Crystal & Symmetry & Case & Functional & Result \\
\hline
CrSiO3 & Pmma & spins 120° spiral & rev-vdW-DF2 & net magnetic moment μ 0.00 μ_B/atom \\
Pt3Te2 & R32 & - & HSE06 & calculated band gap 0.00 eV \\